gas-phase dissociation TeMe2 → TeMe + CH3 by CCSD(T)//ωB97X-D3(BJ) (remark: not checked against measurements) → 0 K bond dissociation energy 2.19 eV
reaction N₂H₂(g) → N₂H(g) + H(g), parent molecule: diazene by CCSD(T)//ωB97X-D3(BJ) (remark: not checked against measurements) → 0 K bond dissociation energy 2.67 eV
reaction CFBrI(g) → CFBr(g) + I(g) by CCSD(T)//ωB97X-D3(BJ) (remark: not checked against measurements) → 0 K bond dissociation energy 1.21 eV
the gas-phase dissociation HCOOH → HOCO + H, parent molecule: formic acid by B2GP-PLYP-D3(BJ)//ωB97X-D3(BJ) (remark: not checked against measurements) → 0 K bond dissociation energy 4.16 eV